Calculations on the CoO₃Te(001) surface (Pnma, #62) (5.3-Å-thick slab) with PBEsol (remark: not the ground state; doubtful) yield a surface formation energy of 0.21 J/m2.

With GAM, we obtain for the CHf₂NZr₂(100) surface (Cmmm, #65) (11.3-Å-thick slab) (remark: doubtful: it includes the strain energy of another functional's geometry) a surface formation energy of 2.30 J/m2.

Calculations on the (010) surface of V5Ir (Cmmm) (18.7 Å film) with MS1 (remark: doubtful: it includes the strain energy of another functional's geometry) yield a surface formation energy of 3.26 J/m2.

Calculations on the (11-20) surface of Ti4CuAl3 (R3m) (4.3 Å film) with HSE03 (remark: doubtful: it includes the strain energy of another functional's geometry) yield a surface formation energy of 1.68 J/m2.

With HSE06, we obtain for the Cl₄MgTl₂(100) surface (C2/m, #12) (11.6-Å-thick slab) a surface formation energy of 0.09 J/m2.

Calculations on the GeHgK₂Se₄(100) surface (I4̄2m, #121) (15.9-Å-thick slab) with vdW-DF3-opt1 (remark: doubtful: it includes the strain energy of another functional's geometry) yield a surface formation energy of 0.33 J/m2.

Calculations on the AsNbNi(001) surface (Pnma, #62) (14.4-Å-thick slab) with BLYP (remark: doubtful: it includes the strain energy of another functional's geometry) yield a surface formation energy of 1.04 J/m2.

Calculations on the Fe₄Sn₆Y(001) surface (I4̄2m, #121) (9.4-Å-thick slab) with HSE06 (remark: doubtful: it includes the strain energy of another functional's geometry) yield a surface formation energy of 0.65 J/m2.